At the DFT-r2SCAN level, niobium replacing scandium in tetragonal Co4Sb2Sc in P42/mnm, #136 (1 in 4) shows an energy of substitution of 2.0 eV.
At the DFT-r2SCAN level, tin replacing platinum in tetragonal Ca2NNiPt in P4/mmm, #123 (1 in 6) shows an energy of substitution of 1.1 eV.
At the r2SCAN+SOC level, zirconium replacing hafnium in tetragonal Hf4Mn in I4/m, #87 (1 in 20) (remark: doubtful: it includes the strain energy of another functional's geometry) shows an energy of substitution of 0.1 eV.
At the PET-OMat-S (machine-learned potential) level, thallium replacing aluminum in monoclinic AlPd3Pt4 in C2/m, #12 (1 in 4) shows an energy of substitution of 2.8 eV.
According to DFT-PBEsol, Cl substituting for As in zinc-blende GaAs in F-43m (1 in 27) (remark: doubtful) has an energy of substitution of 0.9 eV.
According to HSE06+D3(BJ), zirconium replacing bismuth (site 3 of 3) in monoclinic Bi3InTe6 in Cm, #8 (1 in 9) (remark: doubtful: it includes the strain energy of another functional's geometry) has an energy of substitution of -1.5 eV.
At the DFT-HSE06 level, nitrogen replacing oxygen (site 1 of 3) in monoclinic O5PW in C2/c, #15 (1 in 20) (remark: doubtful: it includes the strain energy of another functional's geometry) shows an energy of substitution of 2.2 eV.
According to DFT-HSE06, C substituting for O in IrO2 in Pa-3 (1 in 16) (remark: doubtful: it includes the strain energy of another functional's geometry) has an energy of substitution of 3.1 eV.
At the DFT-r2SCAN level, phosphorus replacing tellurium (site 3 of 6) in rhombohedral Cd4SeTe6Zn3 in R3m, #160 (1 in 18) shows an energy of substitution of 1.4 eV.
According to MS-PBEl, P substituting for Se (site 2 of 3) in TaWSSe3 in P-3m1 (1 in 18) (remark: doubtful: it includes the strain energy of another functional's geometry) has an energy of substitution of 1.3 eV.
At the DFT-PBEsol level, Mo substituting for Co in CsCl-type CoSi in Pm-3m (1 in 16) shows an energy of substitution of 0.6 eV.
At the DFT-r2SCAN level, carbon replacing nitrogen in NbO-type MoN (1 in 12) shows an energy of substitution of 2.3 eV.
At the DFT-HSE06 level, carbon replacing silicon in stishovite (O2Si) (1 in 16) shows an energy of substitution of 9.0 eV.
At the BEEF-vdW level, rhodium replacing gold in A15 AuNb3 (1 in 8) (remark: doubtful: it includes the strain energy of another functional's geometry) shows an energy of substitution of -0.9 eV.
According to optB88-vdW, Sb substituting for Ta (site 1 of 2) in TaIr in Pmma (1 in 12) (remark: doubtful: it includes the strain energy of another functional's geometry) has an energy of substitution of 2.7 eV.
According to PET-OMat-S (machine-learned potential), molybdenum replacing bismuth (site 1 of 2) in rhombohedral Bi4La8SnTe3 in R-3m, #166 (1 in 8) has an energy of substitution of 5.0 eV.
At the DFT-PBEsol level, titanium replacing tungsten (next to 12 V and 2 W) in orthorhombic V13W3 in Amm2, #38 (1 in 6) shows an energy of substitution of 0.4 eV.
At the MACE-MPA-0 (machine-learned potential) level, phosphorus replacing nitrogen (site 6 of 6) in trigonal HfN6NbZr4 in P3m1, #156 (1 in 18) shows an energy of substitution of 1.2 eV.
At the PET-OMat-S (machine-learned potential) level, antimony replacing selenium in rhombohedral CrCsSe2 in R-3m, #166 (1 in 14) shows an energy of substitution of 2.0 eV.
According to BEEF-vdW, germanium replacing gallium (8-fold site) in tetragonal Al4BaGa3 in P4/mmm, #123 (1 in 24) (remark: doubtful: it includes the strain energy of another functional's geometry) has an energy of substitution of 0.2 eV.
According to SOGGA, bismuth replacing antimony (site 1 of 2) in monoclinic AsSb3Sn2Zn2 in C2, #5 (1 in 12) (remark: doubtful: it includes the strain energy of another functional's geometry) has an energy of substitution of 0.3 eV.
At the DFT-HSE06 level, calcium replacing magnesium (site 2 of 3) in tetragonal Cu2LaMg6 in P4/mmm, #123 (1 in 24) shows an energy of substitution of 0.3 eV.
At the PET-OMat-S (machine-learned potential) level, indium replacing tin in monoclinic Cd2PSb3Sn2 in C2, #5 (1 in 8) shows an energy of substitution of 0.0 eV.
At the DFT-HSE06 level, indium replacing aluminum (site 1 of 3) in tetragonal Al4IrPt3Y2 in P-4m2, #115 (1 in 16) shows an energy of substitution of 1.0 eV.